Computed values

Within SOGGA11, a substitutional Br impurity at the Se site (Br(Se)) (site 4 of 4) in Pt5SSe4Te5 in P3m1 (site fraction 1/12) is found to have an average DOS within approximately ±0.4 eV of the Fermi level of 0.415 states/eV per atom.
Within HSEsol, the neutral Pd self-interstitial (Pd(i)) in Pd2SnSe3 in P-3 (36-atom host supercell) is found to have an average DOS within approximately ±0.4 eV of the Fermi level of 0.418 states/eV per atom.